1. unsupported (011) nanosheet comprising 8 cationic layers of orthorhombic Pca21-Hf0.5Zr0.5O2, P ∥ c, alternating Hf/Zr planes, 1 H2O(ads) per face and 1 H⁺ moved (P+ face → P− face) per 37 Å²: LDA on r2SCAN+rVV10 geometries (remark: not checked against measurements; the bare film is only metastable) energy change per cell on H2O uptake, relative to the bare film (negative if favourable) -4.917 eV